According to LAK, a sheet of MoS2 (+4% biaxial strain in its plane) has a calculated smallest direct gap of 1.332 eV. At the r2SCAN level, Cd3Zn4O7 (Imm2, no. 44) shows a lattice constant a of 3.344 Å, a lattice constant b of 23.56 Å, a lattice constant c of 4.850 Å, a density of 6.178 g/cm³ and a mean distance to the nearest neighbour of 2.025 Å. According to PBE, B2 TiRu (Pm-3m) has a density of states within about 0.2 eV of the Fermi level of 0.272 states/eV per atom. At the r2SCAN level, MnGa2O4 (Fd-3m) (remark: doubtful) shows a hole mass (harmonic mean over directions) of 3.500 m_e. According to PBE, Ga3PAs2 (P3m1, no. 156) (P3m1 ordering, 17% unlike pairs) has a lattice constant a of 3.993 Å, a lattice constant c of 19.75 Å, a density of 4.749 g/cm³ and a mean distance to the nearest neighbour of 2.438 Å. At the MACE-MPA-0 (machine-learned potential) level, Ga4AlBN6 (Cm, no. 8) shows a volume of 10.5 Å³/atom. At the SCAN level, YIn2AlO6 (R3) (-0.8% uniaxial strain along [0001]) shows a volume of 11.9 Å³/atom. According to rev-vdW-DF2, Ti2TaMoSe8 (Pmm2) has a density of states within about 0.4 eV of the Fermi level of 0.526 states/eV per atom. According to PBEsol, Sc2AlN3 (P-3m1, no. 164) (-1% axial strain in the [11-20] direction) has a mean transverse strain of 0.224 %. At the LDA level, TiMoN2 (Pmm2) (+2% biaxial strain in the (100) plane, other dimensions held) (remark: doubtful) shows a density of states within about 0.2 eV of the Fermi level of 0.102 states/eV per atom. At the LDA level, Fe3Co (P4/mmm, no. 123) shows a density of states within about 0.2 eV of the Fermi level of 0.732 states/eV per atom, a mean Fermi velocity of 3.207 10⁵ m/s, a spin polarisation near the Fermi level of 13.88 % and a largest spin moment on one atom of 2.466 μB. At the PBEsol level, YGe3 (Cmcm) (-2% biaxial strain in the (001) plane) shows a density of states within about 0.2 eV of the Fermi level of 0.310 states/eV per atom, an energy relative to the unstrained cell of 7.335 meV/atom and a mean in-plane stress, positive in tension of -3.061 GPa.